formula; space group; case; theory; average κL at 600 K (MLIP, BTE) [W m-1 K-1]; lattice thermal conductivity (LTC) along the highest-LTC direction, MLFF-based BTE, 600 K [W m-1 K-1]; lowest principal lattice thermal conductivity (LTC) at 600 K from a phonon BTE calculation with a machine learning potential (MLP) [W m-1 K-1]; highest-to-lowest directional ratio of lattice thermal conductivity κl at 600 K obtained by solving the BTE with a machine learning potential (MLP); average lattice thermal conductivity without isotope scattering at 600 K from the Boltzmann transport equation with a machine-learned interatomic potential [W m-1 K-1]; mode-averaged relative phonon linewidth ⟨Γ/ω⟩ (MLFF + BTE, 600 K) [%]
anatase-type zirconia; -; temperature: 600; Boltzmann equation in PET-MAD, on a structure that the potential relaxed and DFT didn't; 4.68; 5.47; 3.10; 1.76; 4.69; 6.2
tetragonal NbVO5; P4/n, no. 85; temperature: 600; Boltzmann equation in PET-MAD, on a structure that the potential relaxed and DFT didn't; 2.74; 3.22; 1.77; 1.82; 2.74; 5.7
tetragonal zirconium germanate; I41/a, no. 88; temperature: 600; Boltzmann equation in PET-MAD (on a structure that the potential relaxed and DFT didn't); 6.70; 7.70; 4.70; 1.64; 6.70; 2.5
tetragonal strontium lanthanum aluminate; I4mm, no. 107; temperature: 600; Boltzmann equation in PET-MAD (on a structure that the potential relaxed and DFT didn't); 4.10; 4.70; 2.70; 1.74; 4.10; 5.6